Simulation summary

[transition-state theory on rev-vdW-DF2//r²SCAN+rVV10] a-HfO2 with an OH site density of 6.7 sites/nm², reaction [C6H6N]* + HfCl4 → Cl* + [C6H6N]HfCl3 at a full inhibitor layer of aniline (bound by aniline + OH* → C6H6N* + H2O; 4.2 per nm²), 1.19 nm² cell, gas at 10 Pa (remark: not checked against measurements; from a constrained structure, not a true saddle; one patch of a glass that a learned potential made; with estimated vibrations): log10 of the rate constant from the adsorbed state in s⁻¹ at 250 °C = 0.9